Computed values

1. C14H14Cl2HgN2O [P-1, triclinic]: HSE06+D3 (remark: doubtful) electron effective mass 3.40 electron masses
2. KB2BiO6 [R-3, rhombohedral]: SCAN volume 13.3 Å³ per atom
3. HfZr3SiC2 [Cmcm, orthorhombic]: HSE06 hybrid DFT calculated band gap 0.00 eV
4. SnC12Si [R3m, rhombohedral]: PET-OMat-S (machine-learned potential) (remark: without LO-TO splitting) highest zone-center phonon 1256 cm⁻¹
5. Cu3IrCd8 [Pm-3m, cubic]: PET-OMat-S (machine-learned potential) volume 21.3 Å³ per atom
6. WGeO4 [Pnna, orthorhombic], under biaxial strain of -2% in the (001) plane: DFT (PBEsol) hole mass (harmonic mean over directions) 2.679 m_e, energy relative to the unstrained cell 6.190 meV/atom, mean in-plane stress, positive in tension -3.671 GPa
7. TaCu4Al5 [P4/mmm, tetragonal]: r2SCAN meta-GGA density 6.967 g/cm³, mean distance to the nearest neighbour 2.583 Å, lattice constant a 2.895 Å, lattice constant c 16.21 Å, mean distance from the Cu site to its 8 nearest neighbours 2.556 Å
8. BaCu2SiTe4 [I222, orthorhombic]: rev-vdW-DF2 (remark: doubtful: it includes the strain energy of another functional's geometry) formation energy -0.42 eV per atom
9. P [R-3m]: r2SCAN+D3(BJ) density of states within about 0.2 eV of the Fermi level 0.123 states/eV per atom
10. WMo2S2Te4 [P3m1, trigonal], [11-20] axis strained uniaxially by -1%: r2SCAN+D3(BJ) volume 23.1 Å³ per atom
11. CuScSeTe [R3m, rhombohedral], [11-20] axis strained uniaxially by -4.5%: r2SCAN meta-GGA volume 26.7 Å³ per atom
12. ZrPt2Se3Te3 [P3m1, trigonal]: OFR2 (remark: doubtful: it includes the strain energy of another functional's geometry) formation energy -0.60 eV per atom
13. MoIr [R-3m]: r2SCAN meta-GGA (remark: doubtful: two programs disagree under PBEsol) refractive index at 589 nm 3.994, extinction coefficient at 589 nm 4.868, extinction coefficient at 193 nm 2.879
14. Pb3ZrTi2O9 [Cm, monoclinic]: HSE06 hybrid DFT calculated band gap 3.43 eV
15. HfZr3Co4Fe4In4 [P-43m, cubic]: HSE06 hybrid DFT calculated band gap 0.83 eV
16. ZrS2 [P63mc, hexagonal], under biaxial strain of +1% in the (0001) plane: rev-vdW-DF2 hole mass (harmonic mean over directions) 0.798 m_e, energy relative to the unstrained cell 2.015 meV/atom, mean in-plane stress, positive in tension 1.495 GPa
17. Cd7Se3Te4 [R3m, rhombohedral]: DFT (PBEsol) volume 31.7 Å³ per atom
18. Ru2PdNiSiGe3 [Cm, monoclinic]: DFT (PBEsol) density of states within about 0.4 eV of the Fermi level 0.377 states/eV per atom
19. C2N2S3 [Pnma, orthorhombic]: HSE12s (remark: doubtful) hole mass (harmonic mean over directions) 2.206 m_e
20. Au3Ge [Pm-3m, cubic]: rMS-RPBEl density of states within about 0.2 eV of the Fermi level 0.292 states/eV per atom, mean Fermi velocity 8.989 10⁵ m/s, energy relative to the Pmmn structure 51.72 meV/atom
21. C20H18F2N2O4 [P-1], at 0.5 GPa: HSE06+D3(BJ) (remark: doubtful: the cell isn't fully relaxed; without LO-TO splitting) highest zone-center phonon 3284 cm⁻¹
22. Ni12AlP3 [P4/mmm, tetragonal], under biaxial strain of -1.6% in the (100) plane: HSE06 hybrid DFT volume 10.2 Å³ per atom
23. Hg4Zn2S3Te3 [P3m1, trigonal]: PET-OMat-S+D3(BJ) (machine-learned potential) formation energy -0.26 eV per atom
24. Ta3NbMo2 [I4/mmm, tetragonal], under biaxial strain of -0.5% in the (001) plane: r2SCAN meta-GGA lattice constant a 4.565 Å, lattice constant c 19.60 Å, density 13.46 g/cm³, mean distance to the nearest neighbour 2.795 Å, shortest distance from Nb to its first shell of neighbours 2.815 Å, longest distance from Nb to its first shell of neighbours 2.821 Å